Simulation summary

RuV2O6 [P42/mnm] | r²SCAN | volume: 9.9 Å³/atom
GdRhC6 [P-3m1] | r²SCAN (remark: the magnetic order is undecided) | maximum magnetic moment on an individual atom: 7.03 μ_B | saturation magnetisation μ_0M_s: 0.83 T | abs((N_↑ − N_↓)/(N_↑ + N_↓)) at EF: 26 %
LuScBe2Ga2 [P-6m2] | r²SCAN | shear modulus μ: 82 GPa | E: 190 GPa
LiFeAs2O7 [P2_1] | r2SCAN+U | maximum magnetic moment on an individual atom: 4.03 μ_B | saturation magnetisation μ_0M_s: 0.00 T | energy of the lowest non-ferromagnetic order relative to the ferromagnetic state: -15 meV per magnetic atom [lab value: LiFeAs2O7 (C2): ordered moment = 4.28 μB (for Fe, incommensurate spiral structure, neutron powder diffraction)]
trirutile LiNiFeF6 [P4_2nm] | r2SCAN+U | theoretical density: 4.00 g cm⁻³ | decomposition energy (negative if stable): -10 meV atom⁻¹
RbBaF3 [R3c] | HSE | magnetization M: 0.00 μB/atom
V2O3F4 [P-1] | r2SCAN+U | magnetization M: 0.00 μB/atom
Rb2CrVCl6 [I4/mmm] | r2SCAN+rVV10 | E_f: -1.91 eV per atom
RbV2F6 [Fm-3m] | r2SCAN+U | calculated E_gap: 0.14 eV
CaBiO2I [I4mm] | G0W0 from r2SCAN (with r2SCAN's spin-orbit coupling added) | calculated minimum direct band gap (G0W0+SOC): 3.36 eV | calculated offset of the smallest direct gap above the band gap in G0W0 with SOC: 0.15 eV
RbLaS2 [R-3m] | PBEsol, harmonic | minimum PBEsol ω_opt at Γ (< 0 if imaginary): 68 cm-1 | GGA-PBEsol frequency of the top Gamma-point phonon excluding the LO shift: 238 cm-1 | minimum phonon wavenumber over wave vectors that double the unit cell (DFT-PBEsol, negative when imaginary): 39 cm-1 | PBEsol minimum phonon frequency ω_min (negative if imaginary, otherwise set to 0): 0 cm-1 | PBEsol highest phonon frequency ω_max: 279 cm-1 | mean vibrational frequency calculated with the PBEsol functional: 142 cm-1
LiAlV2O4 [P2/m] | r2SCAN+U | theoretical density: 4.66 g cm⁻³
Ir2BeZn [P4/mmm] | r²SCAN | theoretical density: 15.60 g cm⁻³ | E_coh per atom: 5.23 eV per atom | Fermi-level density of states: 0.902 per eV per atom
Ta2O5 [I41/amd], temperature: 1200 | PET-MAD corrected by r2SCAN, by classical dynamics at 300 K | αL(300 K) from MD with a DFT-corrected MLIP: 1.3 ppm/°C
TlCuFe2Te4 [Fmm2] | a study of an altermagnet's splitting in HSE06 (with r2SCAN+rVV10's k-mesh correction) (remark: from a coarse k-mesh) | HSE06 mean altermagnetic band splitting: 0.055 eV
Co2ZrSb [Fm-3m] | r²SCAN | magnetization M: 0.72 μB/atom
CsNiWCl6 [Pmma], double counting: following, kelvin: 600 | PBEsol+DMFT at 600 K | magnetic-ion contribution to the states at the poorer edge of the DMFT gap (0 if there is no gap or a wide band sets it): 0.0 %
BaCeO3 (barium cerium oxide) [Imma] | r²SCAN | E_f: -3.43 eV per atom [lab value: BaCeO3 (Pnma): formation enthalpy = -1686.5 kJ/mol, or -3.4959 eV/atom (298.15 K, calorimetry)]
CsLu6SbS11 [Pm], gap: HSE06, wavelength: 589, thickness: 500 | r2SCAN+rVV10 with independent particles and HSE06's gap, at 589 nm | n at 589 nm (for ħω < direct Eg): 2.73 | refractive-index anisotropy Δn at 589 nm (when below the direct energy gap): 0.078
LiCo2FeS4 [C2], transition: Néel | r2SCAN linear response, Monte Carlo | linear-response Néel temperature TN: 531 K
CoSbS (cobalt sulfoantimonide) [P2_13], no spin | r²SCAN | calculated direct band gap: 1.00 eV [lab value: CoSbS (Pbca): band gap = 0.69 eV (thermal gap from high-temperature resistivity, Arrhenius fit of resistivity)]
KCu2F5 [Cmmm] | r²SCAN | volume: 12.8 Å³/atom
BaYb2F6 [P-62m] | PBE0 | calculated E_gap: 3.40 eV
Cs2NiCoO4 [C2] | r2SCAN+U | E_f: -1.27 eV per atom